First-principles data

Crystal & Symmetry & Method & Result \\
\hline
monoclinic C7H7ClN2O3 & C2/c & r2SCAN+rVV10 & mean Bader charge (C) 0.31 e; mean Bader charge (H) 0.34 e; mean Bader charge (O) -1.23 e; mean Bader charge (N) -0.05 e; mean Bader charge (Cl) -0.75 e \\
orthorhombic ZrFe5B2 & Immm & r2SCAN & mean Bader charge (Zr) 1.67 e; mean Bader charge (Fe) 0.07 e; mean Bader charge (B) -1.02 e \\
orthorhombic BaSr7Mn2Ti6O24 & Amm2 & r2SCAN+U & mean Bader charge (Ba) 1.56 e; mean Bader charge (Sr) 1.63 e; mean Bader charge (Mn) 2.02 e; mean Bader charge (Ti) 2.37 e; mean Bader charge (O) -1.30 e \\
tetragonal Cd3SiO5 & P4/nmm & r2SCAN & mean Bader charge (Cd) 1.32 e; mean Bader charge (Si) 3.30 e; mean Bader charge (O) -1.45 e \\
rhombohedral CaB2S4 & R-3 & r2SCAN & mean Bader charge (Ca) 1.60 e; mean Bader charge (B) 1.79 e; mean Bader charge (S) -1.30 e \\
triclinic Fe2B2O5 & P1 & r2SCAN+U & mean Bader charge (Fe) 1.51 e; mean Bader charge (B) 2.43 e; mean Bader charge (O) -1.57 e \\
cubic ZrZn4 & Fm-3m & r2SCAN & mean Bader charge (Zr) 1.41 e; mean Bader charge (Zn) -0.35 e \\
cubic NbFe4Ru & F-43m & r2SCAN & mean Bader charge (Nb) 1.17 e; mean Bader charge (Fe) -0.13 e; mean Bader charge (Ru) -0.63 e \\
LaCeBr6 & Amm2 & r2SCAN+rVV10 & mean Bader charge (La) 2.01 e; mean Bader charge (Ce) 1.98 e; mean Bader charge (Br) -0.66 e \\
triclinic Li2CaPuCl8 & P-1 & r2SCAN+U & mean Bader charge (Li) 0.90 e; mean Bader charge (Ca) 1.62 e; mean Bader charge (Pu) 2.31 e; mean Bader charge (Cl) -0.72 e \\
tetragonal SrRhAl3 & P4/nmm & r2SCAN & mean Bader charge (Sr) 1.24 e; mean Bader charge (Rh) -2.46 e; mean Bader charge (Al) 0.41 e \\
rhombohedral LaScO3 & R-3c & r2SCAN & mean Bader charge (La) 2.12 e; mean Bader charge (Sc) 2.07 e; mean Bader charge (O) -1.40 e \\
tetragonal ZrFe4Ga8 & I4/mmm & r2SCAN & mean Bader charge (Zr) 1.48 e; mean Bader charge (Fe) -0.12 e; mean Bader charge (Ga) -0.13 e \\
Ti4BN2 & Cmcm & r2SCAN & mean Bader charge (Ti) 1.44 e; mean Bader charge (B) -1.99 e; mean Bader charge (N) -1.88 e \\
rhombohedral Cs2KNpCl6 & R-3m & r2SCAN+U & mean Bader charge (Cs) 0.91 e; mean Bader charge (K) 0.85 e; mean Bader charge (Np) 2.09 e; mean Bader charge (Cl) -0.79 e \\
Ti5VPd4 & P4/mmm & r2SCAN & mean Bader charge (Ti) 1.15 e; mean Bader charge (V) -0.65 e; mean Bader charge (Pd) -1.28 e \\
monoclinic Na3PaPu2Se6 & C2/m & r2SCAN+rVV10 & mean Bader charge (Na) 0.86 e; mean Bader charge (Pa) 2.06 e; mean Bader charge (Pu) 1.61 e; mean Bader charge (Se) -1.31 e \\
orthorhombic BaPt2Al & Pmmn & r2SCAN & mean Bader charge (Ba) 1.31 e; mean Bader charge (Pt) -1.62 e; mean Bader charge (Al) 1.92 e \\
tetragonal LaPt7Sb2P2 & I4/mmm & r2SCAN & mean Bader charge (La) 1.56 e; mean Bader charge (Pt) -0.50 e; mean Bader charge (Sb) 0.64 e; mean Bader charge (P) 0.34 e \\
monoclinic BaMgGeSe4 & P21/m & r2SCAN+rVV10 & mean Bader charge (Ba) 1.49 e; mean Bader charge (Mg) 1.67 e; mean Bader charge (Ge) 1.04 e; mean Bader charge (Se) -1.05 e \\
YAg5Ga7 & Imm2 & r2SCAN & mean Bader charge (Y) 1.64 e; mean Bader charge (Ag) -0.34 e; mean Bader charge (Ga) 0.01 e \\
La6N3SeS2 & C2/m & r2SCAN & mean Bader charge (La) 1.64 e; mean Bader charge (N) -1.87 e; mean Bader charge (Se) -1.37 e; mean Bader charge (S) -1.44 e \\
triclinic NaCu2TeCl8 & P-1 & r2SCAN+U+rVV10 & mean Bader charge (Na) 0.89 e; mean Bader charge (Cu) 0.83 e; mean Bader charge (Te) 1.83 e; mean Bader charge (Cl) -0.55 e \\
trigonal Rb3NaCo2Cl8 & P-3m1 & r2SCAN+U+rVV10 & mean Bader charge (Rb) 0.89 e; mean Bader charge (Na) 0.88 e; mean Bader charge (Co) 1.22 e; mean Bader charge (Cl) -0.75 e \\
Ba3Sr5Mo8O24 & P222 & r2SCAN+U & mean Bader charge (Ba) 1.57 e; mean Bader charge (Sr) 1.64 e; mean Bader charge (Mo) 2.33 e; mean Bader charge (O) -1.32 e \\
rhombohedral LaNiIr2Al4 & R-3m & r2SCAN & mean Bader charge (La) 1.35 e; mean Bader charge (Ni) -0.85 e; mean Bader charge (Ir) -3.62 e; mean Bader charge (Al) 1.69 e \\
Y3HfCo8 & R3m & r2SCAN & mean Bader charge (Y) 1.45 e; mean Bader charge (Hf) 1.36 e; mean Bader charge (Co) -0.71 e \\
tetragonal BaIrAuSb2 & P4/nmm & r2SCAN+rVV10 & mean Bader charge (Ba) 1.29 e; mean Bader charge (Ir) -1.11 e; mean Bader charge (Au) -0.61 e; mean Bader charge (Sb) 0.22 e \\
PtHg2 & P4/mmm & r2SCAN & mean Bader charge (Pt) -0.34 e; mean Bader charge (Hg) 0.17 e \\
tetragonal CsCaI2Cl & P4/mmm & r2SCAN+rVV10 & mean Bader charge (Cs) 0.86 e; mean Bader charge (Ca) 1.55 e; mean Bader charge (I) -0.78 e; mean Bader charge (Cl) -0.84 e \\
monoclinic Rh2Sn5 & C2/c & r2SCAN & mean Bader charge (Rh) -0.92 e; mean Bader charge (Sn) 0.37 e \\
tetragonal La2Rh3PtSn4 & P-4m2 & r2SCAN & mean Bader charge (La) 1.62 e; mean Bader charge (Rh) -1.04 e; mean Bader charge (Pt) -1.16 e; mean Bader charge (Sn) 0.26 e \\